Calculated properties

| crystal | symmetry | method | result |
|---|---|---|---|
| Cu2TeCl2 | P-1 | hybrid DFT (HSE06) | calculated VBM–CBM gap 0.43 eV |
| Ti2AlGe3 | Amm2 | RPA on RPBE's orbitals, for r2SCAN+rVV10's lowest face | surface energy γ (RPA) 1.39 J m⁻² |